First-principles data

trigonal Y₃Ga₅ZrO₁₄ in P321, No. 150 was studied in r2SCAN, where its shortest Ga–O distance equals 1.80 angstrom, its shortest Zr–O distance equals 2.09 angstrom and its shortest Y–O distance equals 2.25 angstrom.
orthorhombic Ta₆MoMn₅ in Cmmm, No. 65 was studied in r2SCAN, where its shortest Ta–Mn distance equals 2.62 angstrom and its shortest Ta–Mo distance equals 2.68 angstrom.
trigonal Sr₃Fe₂ScO₉ in P3̄m1, No. 164 was studied in r2SCAN+U, where its shortest Fe–O distance equals 1.86 angstrom, its shortest Sc–O distance equals 2.05 angstrom and its shortest Sr–O distance equals 2.72 angstrom.
monoclinic Ca₂ScPaN₄ in P2/m, No. 10 was studied in r2SCAN, where its shortest Pa–N distance equals 2.25 angstrom, its shortest Sc–N distance equals 2.28 angstrom and its shortest Ca–N distance equals 2.51 angstrom.